First-principles data

Formula	Space group	System	Theory	Remark	Result
amorphous ternary oxide containing indium and zinc in a mole ratio of 1 to 3	-	Zn atom (bonded to 4 O; 2.64 Å from the defect) at an O vacancy (charge 0; the missing O was bonded to 2 In and 1 Zn; nearest metals In at 2.0 Å, In at 2.1 Å, Zn at 2.6 Å, Zn at 2.8 Å and Zn at 3.4 Å)	HSE06 on r2SCAN geometries	such values missed their lab check; a learned potential made the glass; it may ionize in a larger cell	quadrupole coupling C_Q of ⁶⁷Zn 32.4 MHz
GaN(10-10) fully covered with Ga–NH2 and N–H groups (one adsorbate per top-layer Ga or N)	-	band of the wag of NH2 bonded to Ga (mixed with the Ga-N stretch of NH2 bonded to Ga; the lower in wavenumber of 2 such; one mode per cell) at the reacting site after the step N-H* + HfCl4 → N-HfCl3* + HCl, 1.0 nm² cell	r2SCAN+rVV10	not checked against measurements; the product may have lower forms; less sure, as it couples to atoms that were held	infrared intensity (per cell, field normal to the surface) 14 km/mol
HfN	Fm-3m	freestanding 0.39 nm thick membrane with (111) surface orientation, made, 3 atomic layers, both faces Hf-terminated	DFT (r2SCAN)	this method missed its lab check on elements' work functions; magnetic here, unlike the bulk, perhaps spuriously	work function 4.67 eV
ZrSi	Cmcm	C_i–Vac_Zr pair	DFT-PBEsol	not checked against measurements	formation energy relative to that of C's most stable site (extreme Zr-rich limit, where a native defect costs no energy) 6.61 eV; formation energy relative to that of C's most stable site (extreme Si-rich limit, where a native defect costs no energy) 0.60 eV; formation energy relative to that of C's most stable site (chemical potentials midway between their two extremes) 2.72 eV
Zn3 cluster adsorbed on the bare theta-TaN(0001) surface with Ta termination	-	lowest heaped or upright form	DFT-PBEsol	the heaped form may be barely stable, or a saddle	shortest Zn-Zn distance within the cluster 2.45 Å; shortest distance to a surface Ta atom 2.64 Å; net Bader charge on the cluster -0.41 e; net Hirshfeld spin moment on the cluster 0.0 μB; adhesion energy against the free cluster frozen in this shape (positive if bound) 4.55 eV
α-cristobalite SiO2(101) surface with 4.9 single silanol groups per nm²	-	band of the Si-O stretch of OH bonded to Si (mixed with the motion of the slab's own bonds; the higher in wavenumber of 2 such; 2 modes per cell) at the reacting site after the step O-SiMe3* + SiCl4 → O-SiCl3* + SiMe3Cl (earlier: SiMe3(NMe2) binds at O-H and loses NMe2 as HNMe2), 1.6 nm² cell	DFT-PBEsol	not checked against measurements; the product may have lower forms; rough, from few k-points	infrared intensity (per cell, summed over both in-plane directions) 240 km/mol
In2O3 in the amorphous state	-	O atom (bonded to 4 In; 3.56 Å from the defect) at an O vacancy (charge +2; the missing O was bonded to 4 In; nearest metals In at 2.5 Å, In at 2.5 Å, In at 2.5 Å, In at 2.7 Å and In at 3.5 Å)	HSE06 on r2SCAN geometries	such values missed their lab check; a learned potential made the glass	quadrupole coupling C_Q of ¹⁷O -3.26 MHz
bare Ta(110) slab	-	Mg atom (in C10H8Mg; bonded to 7 C, and to 3 Ta of the surface) of reacted MgCp2 (split into C10H8Mg (on Ta) and 2 × H (on Ta)), coverage 0.81 per nm²	RPBE ΔSCF on r2SCAN+rVV10 geometries	its lab check passed, but had no case like this; its calibration, in a metal, may not carry over; other products may be lower	core-level Mg 2p3/2 binding energy (from the Fermi level, calibrated to one measured line) 50.36 eV
SiH2I adsorbed on Ni-terminated δ-Ni2Si(100) (axes b < a < c) precovered with 2.9 CH2CHCH2 per nm²	-	1.05 nm² cell	optB88-vdW//rev-vdW-DF2	the same calculation in rev-vdW-DF2 missed its lab check on clean surfaces; a pose with a barely broken bond is lower; an adsorbed state may be short-lived	change in adsorption energy from the clean surface (positive if weaker) 0.88 eV
β-Si3N4	-	Al_Si–Si_N pair, on the N site with 3 Si neighbours at a mean 1.73 Å, net spin 1 μB at charge +1 and 0 μB at charge 0	hybrid DFT (HSE06)	one charge is never the lowest (negative U); the pair isn't bound at some charges; from an extrapolated curve; such barriers missed their lab check, and real ones can be far lower	classical capture barrier from the configuration-coordinate curves (electron capture at charge +1) 2.08 eV
non-crystalline In–Ga–Zn oxide with [In]:[Ga]:[Zn] = 3:1:1	-	O atom (neighbours Zn at 1.91 Å (which has 4 O), In at 2.04 Å (4 O), In at 2.11 Å (5 O); 2.33 Å from the defect) at an O vacancy (charge 0; the missing O was bonded to 2 In and 2 Zn; nearest metals Zn at 1.5 Å, In at 1.9 Å, In at 2.3 Å, Zn at 2.3 Å and Zn at 3.5 Å)	r2SCAN with a full core hole	such values missed their lab check; a learned potential made the glass; it may ionize in a larger cell	shift of the onset of the O K-edge absorption (relative to the same atom without the defect) -0.27 eV; shift of the centroid of the O K-edge absorption (relative to the same atom without the defect) -0.09 eV
O-vacancy defect close to the Al2O3-on-GaAs(001) interface (GaAs termination: As)	-	2.5 Å into the amorphous Al2O3 from interface 1, the upper As-terminated (001) face of GaAs against Al2O3, at a site bonded to 3 Al	TASK	one site in one model; one charge is only metastable; the same calculation in HSE06 missed its lab check	transition level above valence band of GaAs (+1/0) -0.90 eV
cubic GaP	-	Zn_Ga–Vac_P pair, charge 0, atom: P with 1 Zn at 2.29 Å and 3 Ga at 2.34 to 2.36 Å, 2.3 Å from the defect	DFT (r2SCAN)	the vacancy's electrons may be shared out unevenly	Bader charge of P (ground state) -0.81 e; change in the Bader charge of P (from the perfect crystal) -0.01 e
wurtzite-type GaN containing 2.08 at.% substitutional phosphorus on an anion basis	-	stress-free, Ga48PN47 cell, uniform polarization reversal through the layered hexagonal structure	DFT (r2SCAN)	the same calculation in r2SCAN+rVV10 missed its lab check; real films switch at far lower fields	intrinsic coercive field from the path's steepest slope (forward) 37.1 MV/cm; intrinsic coercive field from the path's steepest slope (backward) 37.2 MV/cm
the aqueous cleavage of the Al-N bond of AlCl2(H2O)-NHAl(OH)2(H2O) (a cluster model of AlN) by HF2⁻	-	3 further explicit waters, etchant at 1 mol/L, a path on which the metal first binds the new group	PBE0-D3(BJ)/SMD//B3LYP-D4	this method missed its lab check; includes the metal's uptake of water; the metal may hold too few waters; forms with a further bridge, which can be much lower, were left out	Gibbs energy of the reactant complex relative to the separated reactants (25 °C) -11.6 kJ/mol; Gibbs energy of the first transition state relative to the separated reactants (Al-F forms, 25 °C) 15.1 kJ/mol; Gibbs energy of the first intermediate relative to the separated reactants (with the bond whole and a new group other than water on the metal, 25 °C) -31.4 kJ/mol; Gibbs energy of the second transition state relative to the separated reactants (Al-F forms and 2 H transfers, 25 °C) -14.4 kJ/mol; Gibbs energy of the second intermediate relative to the separated reactants (with the bond whole and a new group other than water on the metal, 25 °C) -66.5 kJ/mol; Gibbs energy of the third transition state relative to the separated reactants (Al-N breaks, 25 °C) -2.7 kJ/mol
polar orthorhombic (Pca21) ZrO2 with Zn on 3.12% of the cation sites and compensating vacancies on 1.56% of the O sites	-	(001) film at 0% biaxial strain, one quasi-random Zr31ZnO63 cell, lowest unconstrained path found for polarization reversal in 32 formula units	DFT-PBEsol	not checked against measurements	switching barrier 26.4 meV per formula unit
an adatom of F on free-standing monolayer WSe2 (2H) under 2% biaxial compression	-	-	rev-vdW-DF2	a carrier spreads over the cell; its spin or shape changed in this method; not checked against measurements	binding energy of the free neutral atom to the sheet (positive if bound) 1.98 eV
SiO2/Si(001) stack	-	added P atom (bonded to 4 Si at 2.33 to 2.36 Å; 3.7 Å into the Si from the interface) at P on Si's site with added H (charge +2; 2.7 Å into the Si from the interface) in a stack	r2SCAN ΔSCF on HSE06 geometries	atoms' shifts narrowly missed their lab check; one small model of the interface	core-level P 2p3/2 binding energy (from the valence band maximum of Si, calibrated to one measured line) 130.62 eV
p(2×2) asymmetric-dimer phase of clean Si0.5Ge0.5(100)	-	Si atom (bonded to 3 Cl and Si) of intact adsorbed Si2Cl6, coverage 0.82 per nm²	PBEsol ΔSCF on r2SCAN+rVV10 geometries	not checked against measurements; one random arrangement of the alloy; at best metastable, as a reacted form is lower	core-level Si 2p3/2 binding-energy shift (relative to Si bonded to 3 Cl and Si in gaseous Si2Cl6) -2.36 eV
amorphous InGaZnO4 of low density (5.53 g/cm³)	-	Zn atom (bonded to 4 O; to 5 O without the defect; 3.27 Å from the defect) at an O vacancy with one H 2.6 Å away (charge -1; as H on metal; the missing O was bonded to 2 In and 1 Zn; the metals nearest to the vacant site are In at 1.5 Å, In at 1.9 Å, Zn at 3.3 Å, Zn at 3.4 Å and Zn at 3.5 Å)	LAK on r2SCAN geometries	such values missed their lab check; a learned potential made the glass; the structure isn't a minimum in HSE06; metals trap two of the electrons, and in HSE06 such forms are almost never as stable as charge +1; the sign means little, as η is near 1	quadrupole coupling C_Q of ⁶⁷Zn -30.4 MHz
α-Al2O3	R-3c	Ta on Al's site, net spin 2 μB at charge 0 and 3 μB at charge -1	DFT (r2SCAN)	such values missed their lab check	emission width at 0 K (hole capture at charge -1) 0.73 eV
ZB GaAs	-	Ga_As–H_i pair, charge 0, spin 1/2, about Cs symmetry, nucleus: Ga with 4 As at 2.45 to 2.46 Å, 6.08 Å from the atom with the most spin	PBEsol on HSE06 geometries	-	net spin on the atom (in its Voronoi cell) 0.021 electrons
the gas-phase protolysis Ru(CH3)Cp(CO)2 + N2H4 → Ru(NH2NH)(CH3)(CO)2 + CpH	-	-	ωB97X-D3(BJ)	-	reaction entropy at 298 K and 1 bar 20.8 J/(mol K); zero-point contribution to the reaction enthalpy -4.1 kJ/mol
bare Rh(111)	-	surface Rh atom (bonded to 9 Rh, and to C of the adsorbate; 0.1 Å above the adsorbate-free surface's top heavy atom; one of 2 alike) beside the adsorbed product of the step Cu(acac)2 → Cu(acac)* + acac*, coverage 1.01 per nm²	r2SCAN+rVV10	the product may have lower forms	shortest bond length Rh-Rh 2.64 Å; longest bond length Rh-Rh 2.76 Å; bond length Rh-C (to the adsorbate) 2.08 Å